Computed values

## Ru(0001) with 6.0 Cl per nm² on its terrace, etch step *RuO2 + *Cl → RuO2Cl(g) (the Ru is an adatom, and takes Cl from the terrace), 1.01 nm² cell
rev-vdW-DF2//r²SCAN+rVV10 results
remark: not checked against measurements
ΔE_rxn (to adsorbed products): 0.41 eV
reaction energy to the adsorbed product in its lowest form found: -0.01 eV

## hydroxylated MgO(111) with 13.1 μ-OH per nm², reaction OH* + aniline → NHPh* + H2O (surface group's replacement), A = 0.91 nm² per surface cell
r²SCAN+rVV10 results
remark: not checked against measurements; the product isn't quite the equation's
energy of the separated products relative to the separated reactants: 1.03 eV
energy of the adsorbed products relative to the separated reactants, before desorption: 1.92 eV

## mono-Cl-terminated Si(100)-(2×1) (one Cl bonded to each dimer atom), etch step (*Ge)2SiCl2 + Cl(g) → (*Ge)SiCl3 + *Ge• (Cl• breaking the Si-Ge back bond, from the Si side; once the site has reacted with 1 Cl2; Ge in place of two of the site's Si neighbours), surface area of 1.18 nm² per cell
r²SCAN+rVV10 results
remark: not checked against measurements; includes the strain of a crowded layer; the path was followed in a higher electronic state; without the halogen atom's spin-orbit coupling
ΔE from the separated reactants to the product: -2.74 eV

## amorphous Si₃N₄ with 4.3 NH₂ and 4.3 NH per 100 Å² of surface, reaction [C2H3O2]* + Hf(MeCp)2Me2 → Me* + [C2H3O2]Hf(MeCp)2Me (Hf(MeCp)2Me2 = dimethylbis(methylcyclopentadienyl)hafnium) at a full inhibitor layer of acetic acid (bound by AcOH + NH2* → C2H3O2* + NH3; 4.3 per nm²), A = 1.16 nm² per cell
HSE06-D3(BJ)//r²SCAN+rVV10 results
remark: not checked against measurements; its edge-sharing tetrahedra may be unusually reactive; one patch of a glass that a learned potential made; the slab has a lower form
ΔEr for forming the adsorbed products from the non-interacting reactants: -1.61 eV
reaction energy between isolated reactants and isolated products: -0.65 eV

## bond scission of adsorbed SiICH₃ that gives CH₃* and SiI* on Si-terminated MoSi₂(112) with the tetragonal crystal structure
r²SCAN+rVV10//rev-vdW-DF2 results
remark: not checked against measurements; the surface itself rearranges
ΔE_rxn (species adsorbed separately): -0.20 eV

## Si–N bond scission in SiN* to give Si* and N* on Ni/Si-terminated NiSi(111)
optB88-vdW//rev-vdW-DF2 results
remark: not checked against measurements
ΔE_rxn (species adsorbed separately): -0.33 eV

## AlN(112̄0) clean surface, reaction Ga (adatom) + Al (top layer) → Ga (top layer) + Al (adatom) (an adatom's exchange into the top layer), A = 1.07 nm² per surface cell
r²SCAN+rVV10 results
remark: not checked against measurements
reaction energy (negative = exothermic): 1.79 eV

## OH-terminated amorphous Al₂O₃ (7.2 OH nm⁻²), reaction [C2H3O2]* + WCl5 → Cl* + [C2H3O2]WCl4* at a full inhibitor layer of acetic acid (bound by AcOH + OH* → C2H3O2* + H2O; 5.4 per nm²), less one molecule per cell,, A = 1.11 nm² per cell
r²SCAN+rVV10 results
remark: not checked against measurements; one patch of a glass that a learned potential made; the reference layer relaxed to a lower form; the slab has a lower form
ΔEr for forming the adsorbed products from the non-interacting reactants: -0.48 eV

## W (110), bare, reaction HfCp2Me2 → Hf(C5H5)2Me* + Me* (HfCp2Me2 = bis(cyclopentadienyl)dimethylhafnium) at a full inhibitor layer of butanal (bound by butanal → C4H7O* + ½ H2; 4.0 per nm²), less one molecule per cell,, A = 1.48 nm² per cell
rev-vdW-DF2//r²SCAN+rVV10 results
remark: not checked against measurements; other bonds change too; the inhibitors move aside, over an unknown barrier
ΔEr for forming the adsorbed products from the non-interacting reactants: -1.60 eV

## elementary step CH₃CO* + * → CH₂CO* + H* on Ir(211)
optB88-vdW//rev-vdW-DF2 results
remark: not checked against measurements
ΔE_rxn (species adsorbed separately): 0.10 eV

## surface reaction RhCl(CO)₂* + AlI₃* ⟶ AlClI₃* + Rh(CO)₂* on the Al/Rh-terminated RhAl(110) slab
r²SCAN+rVV10//rev-vdW-DF2 results
remark: this method puts whole depositions too far uphill
ΔE_rxn (species adsorbed separately): -0.37 eV

## CH₃CH₂CH₂* → CH₃CHCH₂* + H* on the Si-terminated NiSi₂(111) surface
rev-vdW-DF2 results
remark: not checked against measurements
ΔE_rxn (species adsorbed separately): 0.52 eV

## the reaction H2* → 2 H* on Al/Ni-terminated NiAl(110) precovered with 8.5 Cl per nm², 0.94 nm² cell
rev-vdW-DF2 results
remark: not checked against measurements
ΔE_rxn (species adsorbed separately): 0.53 eV

## reaction Co(cyclo[CCHCHCHCH])* → Co* + cyclo[CCHCHCHCH]* on Co/Si-terminated CoSi(100)
rev-vdW-DF2 results
remark: this method puts whole depositions too far uphill
ΔE_rxn (species adsorbed separately): 1.32 eV

## fragmentation of adsorbed SiBr₂CH₃ into CH₃ and SiBr₂ adspecies on Si-terminated Mo₃Si(110)
rev-vdW-DF2 results
remark: not checked against measurements
ΔE_rxn (species adsorbed separately): 0.39 eV

## Cu (111), bare, reaction CoCp2 → Co(C5H5)* + C5H5* (CoCp2 = bis(cyclopentadienyl)cobalt) at a full inhibitor layer of acetylacetone (enol) (bound by Hacac → C5H7O2* + ½ H2; 2.7 per nm²), less one molecule per cell,, A = 1.48 nm² per cell
optB88-vdW//r²SCAN+rVV10 results
remark: not checked against measurements; the inhibitors move aside, over an unknown barrier
ΔEr for forming the adsorbed products from the non-interacting reactants: -0.98 eV